Crystal; Space group; Theory; Magnetic moment [μB per atom]
ZnFeRuTa; F-43m; r²SCAN; 0.2